Computed values

At the r2SCAN+U+rVV10 level, CrP5O15 (Pc) shows an electron mass within layers of 23 m_e, an electron density of states mass of 10 m_e, an effective density of conduction states at 300 K of 8.3e+20 per cm³, a distance to the next conduction band of its spin of 0.00 eV, a hole mass of 7.4 m_e and a hole mass within layers of 4.9 m_e.
According to r2SCAN+rVV10, HgAuSe (C2/m) has an electron mass within layers of 0.17 m_e, an electron density of states mass of 0.26 m_e, an effective density of conduction states at 300 K of 3.4e+18 per cm³, a distance to the next conduction band of 0.61 eV, a hole mass of 0.34 m_e and a hole mass within layers of 0.28 m_e.
According to r2SCAN+rVV10, GaSe (C2/m) has an electron mass within layers of 0.29 m_e, an electron density of states mass of 0.31 m_e, an effective density of conduction states at 300 K of 4.3e+18 per cm³, a distance to the next conduction band of 0.52 eV, a hole mass of 0.33 m_e and a hole mass within layers of 0.27 m_e. Experiment gives GaSe (phase not stated) a hole mass of 0.5 m_e (density-of-states, approximate value, p-type, Hall constant).
At the r2SCAN+rVV10 level, AsSe2 (C2) shows an electron mass within layers of 0.86 m_e, an electron density of states mass of 2.1 m_e, an effective density of conduction states at 300 K of 7.6e+19 per cm³, a distance to the next conduction band of 0.03 eV, a hole mass of 0.51 m_e and a hole mass within layers of 0.35 m_e.
At the r2SCAN+rVV10 level, BiI2Cl (C2/m) shows an electron mass within layers of 0.49 m_e, an electron density of states mass of 0.92 m_e, an effective density of conduction states at 300 K of 2.2e+19 per cm³, a distance to the next conduction band of 0.21 eV, a hole mass of 0.88 m_e and a hole mass within layers of 1.0 m_e.
At the r2SCAN+rVV10 level, C6H14Ge3N2O6 (P21212) shows an electron mass within layers of 0.65 m_e, an electron density of states mass of 1.3 m_e, an effective density of conduction states at 300 K of 3.8e+19 per cm³, a distance to the next conduction band of 0.21 eV, a hole mass of 9.6 m_e and a hole mass within layers of 6.5 m_e.
At the r2SCAN+rVV10 level, CuP15 (P-1) shows an electron mass within layers of 1.0 m_e, an electron density of states mass of 2.8 m_e, an effective density of conduction states at 300 K of 1.2e+20 per cm³, a distance to the next conduction band of 0.00 eV, a hole mass of 1.2 m_e and a hole mass within layers of 0.98 m_e.
At the r2SCAN level, CsHP2O6 (P-1) shows an electron mass within layers of 0.53 m_e, an electron density of states mass of 0.53 m_e, an effective density of conduction states at 300 K of 9.6e+18 per cm³, a distance to the next conduction band of 1.63 eV, a hole mass of 44 m_e and a hole density of states mass of 23 m_e.